Simulation summary

compound & symmetry & method & remark & formation energy from the elements [eV per atom] \\
\hline
In3GaS6 & R3 & DFT-r2SCAN & - & -0.71 \\
Be$_{12}$Cr & No. 139 & DFT-PBE & doubtful: it includes the strain energy of another functional's geometry & -0.06 \\